Simulation summary

Crystal, Symmetry, Theory, Result
C10H22N2O, "C2/c, No. 15", r2SCAN+rVV10, effective hole mass parallel to b 3.4 m0; c-axis hole effective mass 8.9 m0
FeI2Br, Imm2, r2SCAN+U+rVV10, bromine electric field gradient (Vzz) 23.2 ×10²¹ V/m²; Br-site field-gradient asymmetry parameter 0.11; modulus of the bromine nuclear quadrupole coupling e²Qq/h 173 MHz; Br NQR frequency ν_NQR (highest line) 86.7 MHz